orthorhombic BeCd2SSe2 [Imm2] / PET-OMAD-S (machine-learned potential) / Hill-averaged shear modulus GH: 21.09 GPa / VRH-averaged elastic modulus E: 56.80 GPa / polycrystalline Poisson's ratio ν (Hill average): 0.346 / longitudinal wave velocity of the polycrystalline aggregate: 4.178 km/s / speed of sound (shear waves, polycrystal): 2.025 km/s / ΘD (elastic): 238.9 K